Q: What does RPBE give for the bcc-Mo Σ17(530)[001] STGB (solute: Zn) (solute coverage 1.15 atoms/nm²) (remark: the same calculation in r2SCAN missed its lab check)?
A: The ΔE_seg of the lowest-energy segregation site vs. the most stable bulk Mo site (negative = favourable) is -0.43 eV.